Simulation summary

The neutral point defect Va_Mg (site 2 of 3) in SrMg6Al2 [P4/mmm] (72-atom supercell, referenced to the pure elements) was studied in DFT-HSE06 (remark: doubtful: it includes the strain energy of another functional's geometry), where its formation energy equals 0.84 eV.
Within DFT (LDA), a 2D slab of InSbTe2 [P2_1/m] (1L nanosheet) is found to have a calculated bandgap of 0.00 eV.
The point defect Cd_Ti in a sheet of TiZrTaSe6 (1 out of 4) was studied in DFT-HSE06, where its workfunction equals 5.05 eV.
Ta3Ru4Al [R-3m] was studied in r2SCAN+rVV10, where its calculated bandgap equals 0.00 eV.
Within DFT-PBEsol, Lu substituting for Ba (site 1 of 2) in 4H-BaCrO3 [P63/mmc] (1 in 8) (remark: not the ground state) is found to have a D(E) averaged from about 0.4 eV below to about 0.4 eV above EF of 0.438 states/eV per atom, a spin polarisation near the Fermi level of 90.09 %, a total spin magnetic moment of the cell of 16.98 Bohr magnetons and a maximum spin magnetic moment on a single atom of 2.160 Bohr magnetons.
The (10-10) facet of Li4SrBi2 [R-3m] (6.9-Å-thick slab) was studied in PET-MAD-S 1.6 (machine-learned potential), where its surface energy σ equals 0.77 J/m2.
Within r2SCAN+D3(BJ), a 2D slab of NbW4S10 [Cm] (1L nanosheet) is found to have a cleaving energy of 0.49 J/m2.
Ti4Pt3NiGe4 [P-4m2] was studied in MACE-MPA-0 (machine-learned potential), where its bulk modulus equals 154 GPa.